When Ca3Cu4Ge4 (Immm, orthorhombic) (face: (1 1 4)) is calculated with r2SCAN+rVV10, the surface energy of the lowest termination of (114) is 1.08 J/m².